Calculated properties

formula & case & functional & remark & result \\
\hline
hydroxylated monoclinic ZrO$_{2}$(-111) with 4.5 bridging OH nm⁻² & HfCl4 adsorbed on a full inhibitor layer of bis(dimethylamino)dimethylsilane (bound by SiMe2(NMe2)2 + H* → SiC4H12N* + C2H7N; 2.3 per nm²), 1.33 nm² slab cell, gas phase at 10 Pa & transition-state theory on r2SCAN+rVV10 & not checked against measurements; the reference layer relaxed to a lower form; with estimated vibrations & base-10 logarithm of the equilibrium fractional coverage of the intact adsorbate at 250 °C, without reactions -9.9 \\
H2S adsorbed on fluorinated monoclinic HfO2(-111), with 18.3 F per nm² & coverage 0.76 per nm², intact & r2SCAN+rVV10 & not checked against measurements; the surface is metastable, as it has a lower form; a bond of the surface opens & adsorption energy, defined as E(adsorbate/surface) − E(surface) − E(free adsorbate) -0.66 eV \\
[In(C$_{6}$H$_{4}$O$_{2}$)$_{2}$(H$_{2}$O)$_{2}$]− in water & octahedral, singlet, ligand bound by 4 phenolic O; ligand, in any protonation state: catecholate & ωB97M-V/SMD//B3LYP-D4 with no outer waters & - & IAO charge on In 1.53 e; mean intrinsic atomic orbital charge per catecholate ligand -1.40 e; average IAO charge per water ligand 0.14 e; most positive IAO partial charge among the hydrogen atoms 0.430 e \\
clean NiSi(010) (Pnma setting, b the shortest axis) & reaction HfCl4 → HfCl3* + Cl* at a full inhibitor layer of butanethiol (bound by BuSH → C4H9S* + H*; 4.4 per nm²), 1.13 nm² slab cell, gas phase at 10 Pa & transition-state theory on r2SCAN+rVV10 & not checked against measurements; from a constrained structure, not a true saddle; the slab has a lower form; with estimated vibrations & lg(A/s⁻¹) for the forward reaction of the adsorbed reactant, T = 250 °C 11.6; base-10 logarithm of the unimolecular rate constant from the adsorbed state in s⁻¹ at 250 °C 3.8 \\